Simulation summary

According to rev-vdW-DF2, CH₃CH₂O* on dmpd-precovered Ru(0001) (1.3 dmpd/nm²) (1.59 nm² cell, dmpd: 2,4-dimethylpentadienyl) has a shortest O–Ru bond length between adsorbate and surface of 2.15 Å, a d_max(C-H) within the adsorbate of 1.11 Å, a C–C bond length in the adsorbate of 1.51 Å and a length of the C–O bond in the adsorbed state of 1.44 Å.